DFT results

* Ti at the Σ11 (332)[1-10] symmetric tilt grain boundary of fcc Al, Γ = 1/1.12 atoms/nm²: RPBE (remark: the same calculation in r2SCAN missed its lab check; may depend on the cell's size) segregation energy from a substitutional site in bulk Al (negative if bound) (most stable site) -0.05 eV